First-principles data

With r2SCAN, we obtain for U5ZrC3 (P3m1) (remark: the magnetic order is undecided) a net magnetic moment of 0.0 μB per atom.